DFT results

## (101̄1)-oriented rhombohedral AgCu₂Sn₄ surface in R3̄m, 3.7 Å thin film
SOGGA results
electron work function: 4.25 eV

## (112̄0)-oriented hexagonal Co₃Ag surface in P6̄m2, 3.9 Å thin film
r2SCAN meta-GGA results
electron work function: 4.23 eV

## (112̄0)-oriented trigonal SrCaAu₂Sn₂ surface in P3̄m1, 9.6 Å thin film
r2SCAN meta-GGA results
electron work function: 3.88 eV

## Sc6Ga2N in Fm-3m, (111) surface, 5.0 Å film
HSEsol results
electron work function: 4.08 eV